Calculations on an In atom (bonded to 5 O; 3.48 Å from the defect) at an O vacancy (charge 0; the missing O was bonded to 3 In; nearest metals In at 1.7 Å, In at 1.8 Å, In at 2.1 Å, In at 3.5 Å and In at 3.8 Å) in amorphous indium zinc oxide with an atomic In:Zn ratio of 5:1 with r2SCAN (remark: not checked against measurements; a learned potential made the glass; it may ionize in a larger cell; with the core hole its sign may differ) yield an initial-state In 1s core-level binding energy shift relative to the In average in the defect-free film of 0.26 eV and an initial-state In 1s core-level binding energy shift relative to the same atom in the defect-free structure of -0.14 eV.
With r2SCAN ΔSCF, we obtain for an O atom (of a hydroxyl; neighbours Ga at 1.86 Å (which has 5 O), Ga at 2.02 Å (5 O); H at 1.054 Å; 1.05 Å from the defect) at an O vacancy with two H 2.1 and 4.1 Å away (charge +2; as one H on metal and a hydroxyl; the missing O was bonded to 1 In and 2 Ga; the metals nearest to the vacant site are Ga at 2.4 Å, In at 2.5 Å, Ga at 2.6 Å, In at 3.2 Å and In at 3.3 Å) in amorphous In-Ga-Zn oxide (In:Ga:Zn = 3:2:1) (remark: a learned potential made the glass; without the cell's charged background, about 0.2 eV higher per unit of positive charge) an O 1s binding energy relative to the average for oxygen in the defect-free film of 1.00 eV.
Calculations on a Zn atom (bonded to 4 O; 2.98 Å from the defect) at an O vacancy holding one H (charge -1; as H on metal; the missing O was bonded to 2 In and 2 Zn; nearest metals Zn at 1.9 Å, In at 1.9 Å, Zn at 2.4 Å, In at 2.6 Å and Zn at 3.0 Å) in amorphous indium zinc oxide with an atomic In:Zn ratio of 1:2 with HSE06 on r2SCAN geometries (remark: such values missed their lab check; a learned potential made the glass; it may ionize in a larger cell; metals trap two of the electrons, and in HSE06 such forms are almost never as stable as charge +1) yield a C_Q(⁶⁷Zn) of 18.4 MHz.
Calculations on a shorted metal-ferroelectric-metal structure of Pca2_1 Hf₀.₅Zr₀.₅O₂(111) with Ru(0001) as top and bottom electrodes (6 cation planes thick, ordered alloy, hcp Ru strained to fit the film, abrupt single-domain model, polarization counted from cubic fluorite, with Zn in place of all the outermost cations and 1 O removed for each outermost cation at its top interface, polarized away from the top interface) with RPBE on r2SCAN+rVV10 geometries (remark: not checked against measurements) yield an E_⊥ in the film (normal to the film plane, negative if opposing P) of -6.3 MV/cm.